{"formula": "TiTaWAl", "sg": "F-43m", "xc": "r2SCAN meta-GGA", "density [g/cm³]": 11.14, "mean distance to the nearest neighbour [Å]": 2.771, "lattice constant a [Å]": 6.400, "mean distance from the W site to its 8 nearest neighbours [Å]": 2.771}
{"formula": "ordered In0.6Al0.4As", "sg": "Imm2", "xc": "r2SCAN meta-GGA", "density [g/cm³]": 4.929, "mean distance to the nearest neighbour [Å]": 2.513, "lattice constant a [Å]": 4.191, "lattice constant b [Å]": 20.95, "lattice constant c [Å]": 5.933, "mean distance from the As site to its 4 nearest neighbours [Å]": 2.569}
{"formula": "Y2Ga2AlN5", "sg": "R-3m", "xc": "HSE06 hybrid DFT", "density [g/cm³]": 6.177, "mean distance to the nearest neighbour [Å]": 2.199, "lattice constant a [Å]": 3.183, "lattice constant c [Å]": 38.08, "mean distance from the Ga site to its 6 nearest neighbours [Å]": 2.183}
{"formula": "half-Heusler ZrCoBi", "case": "-2% uniaxial strain along [110]", "xc": "r2SCAN meta-GGA", "density [g/cm³]": 10.17, "mean distance to the nearest neighbour [Å]": 2.646, "shortest distance from Zr to its first shell of neighbours [Å]": 2.640, "longest distance from Zr to its first shell of neighbours [Å]": 2.702, "mean transverse strain [%]": 0.614}
{"formula": "Cd2Be2S3Se", "sg": "R3m", "xc": "r2SCAN meta-GGA", "density [g/cm³]": 4.259, "mean distance to the nearest neighbour [Å]": 2.287, "lattice constant a [Å]": 3.819, "lattice constant c [Å]": 38.70, "mean distance from the Be site to its 4 nearest neighbours [Å]": 2.262}
{"formula": "AsSbSeTe2", "sg": "C2/m", "xc": "r2SCAN+D3(BJ)", "density [g/cm³]": 6.135, "mean distance to the nearest neighbour [Å]": 2.821, "lattice constant a [Å]": 20.16, "lattice constant b [Å]": 4.075, "lattice constant c [Å]": 7.050, "β of the conventional cell [°]": 97.04}
{"formula": "Al6BAs7", "sg": "R3m", "xc": "r2SCAN meta-GGA", "density [g/cm³]": 3.819, "mean distance to the nearest neighbour [Å]": 2.374, "lattice constant a [Å]": 3.936, "lattice constant c [Å]": 67.80, "mean distance from the As site to its first shell of neighbours [Å]": 2.413}
{"formula": "aluminium orthovanadate", "sg": "F-43m", "case": "+1% biaxial strain in the (001) plane", "xc": "HSE06 hybrid DFT", "density [g/cm³]": 1.886, "mean distance to the nearest neighbour [Å]": 1.698, "shortest distance from V to its first shell of neighbours [Å]": 1.688, "longest distance from V to its first shell of neighbours [Å]": 1.688, "strain normal to the (001) plane [%]": -1.517}
{"formula": "strontium monoaluminate", "sg": "P21/m", "xc": "DFT (PBEsol)", "density [g/cm³]": 4.407, "mean distance to the nearest neighbour [Å]": 1.974, "lattice constant a [Å]": 5.623, "lattice constant b [Å]": 3.838, "lattice constant c [Å]": 7.316, "β of the conventional cell [°]": 101.1}
{"formula": "CaAg2SnSe4", "sg": "I-4", "xc": "r2SCAN meta-GGA", "density [g/cm³]": 4.842, "mean distance to the nearest neighbour [Å]": 2.618, "lattice constant a [Å]": 6.124, "lattice constant c [Å]": 12.63, "mean distance from the Ca site to its 4 nearest neighbours [Å]": 2.834}
{"formula": "CsRb4ICl4", "sg": "Imm2", "xc": "HSE06 hybrid DFT", "density [g/cm³]": 2.990, "mean distance to the nearest neighbour [Å]": 3.368, "lattice constant a [Å]": 4.854, "lattice constant b [Å]": 6.969, "lattice constant c [Å]": 24.41, "mean distance from I to its 6 nearest neighbours [Å]": 3.579}
{"formula": "ordered Ga0.25Al0.75Sb", "sg": "P3m1", "xc": "r2SCAN meta-GGA", "density [g/cm³]": 4.516, "mean distance to the nearest neighbour [Å]": 2.667, "lattice constant a [Å]": 4.347, "lattice constant c [Å]": 14.33, "mean distance from the Sb site to its 4 nearest neighbours [Å]": 2.670}